fcc ErH₂ was studied in r2SCAN meta-GGA, where its calculated energy gap equals 0.0 eV.
Hf₂TiCN₂ in P-3m1 was studied in r2SCAN+rVV10, where its DOS near E_F (about ±0.2 eV) equals 0.320 states/eV per atom.